Calculated properties

compound	case	functional	remark	core-level O 1s binding-energy shift (relative to its element's mean in the defect-free film) [eV]
low-density a-InGaZnO4 model with ρ = 5.24 g·cm⁻³	O atom (of a hydroxyl; neighbours Ga at 1.94 Å (which has 4 O), Zn at 2.11 Å (4 O), In at 2.24 Å (6 O); H at 0.974 Å; 0.97 Å from the defect) at interstitial H (charge +1; as a hydroxyl; nearest metals Ga at 2.3 Å, Zn at 2.6 Å, In at 2.6 Å, Zn at 3.1 Å and Zn at 3.4 Å)	LAK ΔSCF on r2SCAN geometries	a learned potential made the glass; without the cell's charged background, about 0.2 eV higher per unit of positive charge	2.32